DFT results

- Fe3C-type Pt₃Si, isolated P solute atom: r²SCAN (remark: it replaces Si; with a chemical potential of -2.41 eV for the replaced atom) heat of solution from its element -1.28 eV
- BaLa₂NiO₅(010) slab [Immm, No. 71], terminated by 2 O, with BaLa₂NiO beneath: r2SCAN+U calculated gap at face 2.59 eV
- L12 Ni₃Ga(110) slab, terminated by a half layer of Ni, with NiGa beneath: r²SCAN tensile surface stress averaged over directions 1.9 N/m
- β-YF₃, Hf_Y defect: HSE06 transition level above valence band (+1/0) 7.92 eV, transition level below conduction band (+1/0) 2.32 eV, transition level above valence band (-2/-3) 9.92 eV, transition level below conduction band (-2/-3) 0.33 eV